First-principles data

r²SCAN+rVV10 run on C6Cl4O2 in P21/c, at 4.5 GPa (remark: doubtful) finished: conduction-band effective mass = 2.19 m_0
MACE-MPA-0 (machine-learned potential) run on TaW₅Mo in Fmm2, orthorhombic, biaxially strained by -4.5% in the (001) plane finished: volume per atom = 16 Å3/atom
SevenNet-0 (machine-learned potential) run on NiZn₇ in Fm3̄m, cubic finished: lowest optical phonon frequency at Γ (imaginary shown as negative) = 52.87 cm^-1
DFT (r2SCAN) run on Co₃Ni₂AgIn₂ in R3m, rhombohedral, same cell size and shape as Pd₃Ni₂AgIn₂ finished: D(E) averaged from about 0.2 eV below to about 0.2 eV above EF = 0.697 states/eV per atom, spin polarization near the Fermi level = -56.33 %, maximum local spin moment = 1.918 μ_B